Simulation summary

Compound & Theory & Result \\
\hline
film of NbAs(001) [I4_1md] on Ho2O3(100) [Ia-3] & r2SCAN+rVV10 & shortest interatomic distance across the interface 1.87 Å; interface dipole 0.56 eV \\
film of CuAlO2(11-20) [R-3m] on SiO2(101) [P4_12_12] & r2SCAN+rVV10 & shortest interatomic distance across the interface 1.67 Å \\
film of NbRu(111) [P4/mmm] on TmOI(001) [P4/nmm] & r2SCAN+rVV10 & shortest interatomic distance across the interface 2.72 Å; interface dipole 1.05 eV \\
film of CoPt(101) [P4/mmm] on Ca4As2O(001) [I4/mmm] & r2SCAN+rVV10 & shortest interatomic distance across the interface 2.65 Å; interface dipole 2.49 eV \\
film of TiAl3(112) [I4/mmm] on ZnO(11-20) [P6_3mc] & r2SCAN+rVV10 & shortest interatomic distance across the interface 1.85 Å; interface dipole -0.37 eV \\
Fm-3m Ag(111) on P63/mmc Na3As(0001) & r2SCAN+rVV10 & shortest interatomic distance across the interface 2.64 Å; interface dipole 2.53 eV \\
Fm-3m ThP(100) on Cmcm La3TaO7(001) & r2SCAN+rVV10 & shortest interatomic distance across the interface 2.37 Å; interface dipole 0.13 eV \\
film of LaTe(100) [Fm-3m] on MgPSe3(0001) [R-3] & r2SCAN+rVV10 & shortest interatomic distance across the interface 2.85 Å; interface dipole -1.60 eV \\
film of Pd4S(100) [P-42_1c] on BaSrTi2O6(100) [I4mm] [perovskite (110)] & r2SCAN+rVV10 & shortest interatomic distance across the interface 2.17 Å; interface dipole 1.08 eV \\
film of Mo2GaC(0001) [P6_3/mmc] on ZrO2(001) [P4_2/nmc] & r2SCAN+rVV10 & shortest interatomic distance across the interface 2.01 Å; interface dipole 0.26 eV \\
film of Ti6O(0001) [P-31c] on InGaSb2(100) [P-4m2] [zincblende (110)] & r2SCAN+rVV10 & shortest interatomic distance across the interface 2.57 Å; interface dipole 0.38 eV \\
film of ZrS(001) [P4/nmm] on SrGa4O7(110) [C2/c] & r2SCAN+rVV10 & shortest interatomic distance across the interface 1.99 Å; interface dipole 0.13 eV \\
film of HfW2(111) [Fd-3m] on BeO(0001)A [P6_3mc] & r2SCAN+rVV10 & shortest interatomic distance across the interface 2.29 Å; interface dipole 1.01 eV \\
film of Ni(100) [Fm-3m] on SrSiO3(100) [C2/c] & r2SCAN+rVV10 & shortest interatomic distance across the interface 2.00 Å; interface dipole 2.57 eV \\
film of Mo(110) [Im-3m] on SrBi2Ta2O9(100) [Cmc2_1] & r2SCAN+rVV10 & shortest interatomic distance across the interface 2.01 Å; interface dipole -1.14 eV \\
film of WSi2(101) [I4/mmm] on MoS2(0001) [R3m] & r2SCAN+rVV10 & shortest interatomic distance across the interface 2.74 Å; interface dipole 0.00 eV \\